With HSE06 ΔSCF on r2SCAN+rVV10 geometries, we obtain for a Ta atom (in a molecule with no bond to the surface; bonded to 4 N) of intact adsorbed Ta(NtBu)(NEt2)3 on β-Si3N4 (0001) with surface densities of 6.0 nm⁻² for NH2 and 6.0 nm⁻² for NH (coverage 0.67 per nm²) (remark: not checked against measurements; less sure for a transition metal in a compound) a core-level Ta 4f7/2 binding-energy shift (relative to Ta bonded to 4 N in gaseous Ta(NtBu)(NEt2)3) of -0.57 eV. With HSE06, we obtain for interstitial Cl in cubic La2O3 (space group Ia-3) (with the pure elements as reservoirs) (remark: a lower state may be missing; the guest may have taken a host atom's site; not checked against measurements) a midgap formation energy of 0.29 eV, an energetically most favorable charge state, Fermi level halfway between VBM and CBM of -1 e and an energy of formation for net charge -1 with the electron chemical potential at the VBM of 2.76 eV.